We ran DFT-HSE06 on Au1 Cl3 Rb1 (#12) and found that its calculated E_g^dir is 0.99 eV.

When Co3 H12 Na5 (#229) is calculated with DFT-PBE, the atomic volume is 8.7 Å^3/atom.